Calculated properties

- hydroxylated monoclinic HfO2(-111), with 2.3 terminal OH and 2.3 bridging OH per nm², surface Hf atom (bonded to 7 O; 1.8 Å below the adsorbate-free surface's top heavy atom) beside intact adsorbed TaF5, coverage 0.76 per nm²: r2SCAN+rVV10 (remark: partly dissociated, with a bond stretched by over 18%; a bond of the surface opens) shortest bond length Hf-O 2.05 Å, longest bond length Hf-O 2.26 Å